First-principles data

[r2SCAN] MoGeSi (I4mm): volume per atom = 14.2 Å³ per atom
[r2SCAN] GeSe2 (Pa-3): theoretical density = 5.87 g cm⁻³, energy relative to the most stable decomposition products = 412 meV atom⁻¹, cohesive energy (E_coh) = 2.88 eV/atom, electronic density of states at the Fermi level N(EF) = 0.63 per eV per atom; vs lab value: GeSe2 (orthorhombic): density 4.345 g/cm³; GeSe2 (phase not stated): cohesive energy 3.14 eV per atom (heats of formation)
[r²SCAN+rVV10] Ca3Au2Bi2 (Cmmm): magnetic moment = 0.00 μB per atom
[r2SCAN] Ti6MoCo5 (Immm): volume per atom = 13.7 Å³ per atom
[r2SCAN] CaDyScSe4 (Pnma): bulk elastic modulus = 60 GPa
[G₀W₀@r²SCAN, before the exciton] Mg3TeO6 (R-3): calculated G0W0 band gap without excitonic effects = 6.41 eV
[r2SCAN] AgCd3 (P-6m2): volume per atom = 20.1 Å³ per atom
[r2SCAN] Sc2BiO(001) surface (P4/nmm): workfunction = 3.23 eV
[r2SCAN] SmTaO4 (P2/c): formation energy = -3.54 eV/atom
[r²SCAN+rVV10] SrIrAs (P213): volume per atom = 23.0 Å³ per atom
[HSE06] Ca3Se2S (Cc): calculated band-gap energy = 4.13 eV
[DD-r²SCANH with spin-orbit coupling] ordered Mg0.2Zn0.8S (P3m1): smallest vertical gap relative to the band gap Eg, both from DD-r2SCANH = 0.00 eV
[r²SCAN, harmonic] ZnTi4N3 (P63/mmc): highest r2SCAN phonon frequency = 616 cm⁻¹, lowest cell-doubling phonon frequency (r2SCAN, negative if imaginary) = 32 cm⁻¹, r2SCAN ratio of the top to the bottom of the first phonon gap (1 if gapless) = 1.32, r2SCAN harmonic volumetric specific heat at 298 K = 2.835 MJ/(m³·K)
[r2SCAN] scheelite-type BaWO4 (I41/a), temperature: 1000, phases: crystal: DFT-MD volume of the crystalline solid at 1000 K = 17.62 Å³ per atom
[r²SCAN+rVV10, with independent particles] Sc4SbTe3 (P63/mmc): Im(ñ) of the film at 365 nm = 1.49, optical constant n of the film at a wavelength of 365 nm = 2.81
[r2SCAN] Y4ZnGa3 (Imm2): volume per atom = 23.8 Å³ per atom
[r2SCAN] 1T-PtTe2: G-modulus = 26 GPa, modulus of elasticity in tension = 65 GPa
[HSE06, on the structure from r²SCAN] Al3CrO6 (R3): electronic contribution to the dielectric constant = 3.54
[r²SCAN+rVV10] Ga2BiP (I-42d): theoretical density = 6.30 g cm⁻³, energy relative to the most stable decomposition products = 57 meV atom⁻¹, cohesive energy (E_coh) = 3.24 eV/atom
[anisotropic Eliashberg theory in PBEsol] Li2Ag7Ga3 (I4/mmm): anisotropic Eliashberg Tc = 0.4 K
[r²SCAN+rVV10] AgCd2InS4 (I-42m), (101) surface: specific surface energy = 0.61 J/m2
[at 0 K, r²SCAN] InAl2N3 (P63mc): largest linear electro-optic coefficient at constant strain = 1.18 pm/V, clamped Pockels figure of merit n³r maximised over direction = 14.5 pm/V, maximum clamped n³r/ε (ε along the applied field) = 1.47 pm/V
[r2SCAN] Sc4Ga3Sn (Imm2): magnetic moment = 0.00 μB per atom
[HSEsol] CuPt-ordered In0.5Ga0.5As: magnetic moment = 0.00 μB per atom
[r²SCAN+rVV10] CaScSbTe (P63mc), (10-10) surface: specific surface energy = 0.72 J/m2
[r²SCAN+rVV10] AgAlSnS4 (I-4): magnetic moment = 0.00 μB per atom
[r2SCAN] elpasolite K2NaScF6: formation energy = -3.59 eV/atom
[r2SCAN] PHS2 (Pna21): volume per atom = 21.4 Å³ per atom
[r2SCAN] A15 V3Sb (Pm-3n): theoretical density = 7.69 g cm⁻³, electronic density of states at the Fermi level N(EF) = 0.43 per eV per atom
[HSE06] LiSnP (P63mc), temperature: 300: HSE06 lattice thermal conductivity κ_lat in the c direction at 300 K from the phonon Boltzmann equation = 3.59 W m⁻¹ K⁻¹
[r²SCAN+D4, from the optical spectrum] TiTeS (P21/m): Drude plasma frequency = 1.72 eV
[r2SCAN] Ti6Ni7 (R-3m): magnetic moment = 0.00 μB per atom